Simulation summary

Calculations on Zr(0001)/YF₃(010) (β-YF3 type) with r2SCAN+rVV10 with HSE06 band edges yield an n-type Schottky barrier of 3.00 eV. Calculations on CoLa on amorphous SiO2 with r2SCAN with HSE06 band edges (remark: a learned potential made the glass; doubtful) yield a p-type Schottky barrier of 6.33 eV. Calculations on Pt₃InSn in R3̄m, rhombohedral (partner: GaN(10-10)) with r2SCAN+rVV10 yield a work of adhesion to the GaN(101̄0) surface from r2SCAN with the rVV10 van der Waals correction of 1.45 J/m2. With r2SCAN+rVV10, we obtain for Fm3̄m LiI(110) with an I4/mcm Nb₅Si₃(110) overlayer (remark: this method failed a lab check: work of separation) a work of separation (WoS) of 0.994 J/m2. Calculations on Ta(110)/Ca-terminated CaZrO₃(010) (orthorhombic perovskite type) with r2SCAN+rVV10 with HSE06 band edges yield an n-type Schottky barrier of 0.938 eV. Calculations on Fm-3m NaCl(100) on P4mm BaTiO3(100) with r2SCAN+rVV10 with HSE06 band edges yield a barrier height for holes going from NaCl to BaTiO₃ of -0.190 eV and a barrier height for electrons going from BaTiO₃ to NaCl of 3.21 eV. With r2SCAN+rVV10, we obtain for Pt(001) on SnO2(100) (rutile structure) (remark: this method failed a lab check: a work of adhesion's change between two substrates) an interfacial cleavage energy of 1.46 J/m2, a W_ad (capped at 2γ_metal) of 1.46 J/m2 and a θ_c of 115 degrees. Calculations on Al₂VO₄ in Imma, orthorhombic with r2SCAN meta-GGA yield a mass per unit volume of 4.19 g/cm³ and a cohesion energy of 6.27 eV atom⁻¹.